## Ru2CoNiAl4 (R-3m), point defect Mo(Ru), 1/8 substitution
PET-OMat-S (machine-learned potential) results
ΔE_sub: 2.09 eV

## wurtzite BP (P63mc)
GGA-PBEsol results
calculated largest Eg near the Fermi energy: 0.761 eV
calculated energy separation between the highest filled and lowest empty states: 0.761 eV
experimental value: BP (F-43m): band gap 2.0 eV (298 K)